{"formula": "Si dangling bond backed by two C and one N near the nitrided SiO₂/4H-SiC(11-20) interface", "case": "0.6 Å into the 4H-SiC from interface 1, total charge 0, reaction: Si• + H2O → Si-OH + H", "xc": "RPBE", "remark": "one path at one site in one model; the bonds that change differ from those named; not checked against measurements", "energy at the top of the minimum-energy path relative to the unreacted neutral dangling bond and isolated H₂O [eV]": 1.24, "energy of the final state with respect to the neutral dangling bond plus free H₂O [eV]": 0.63}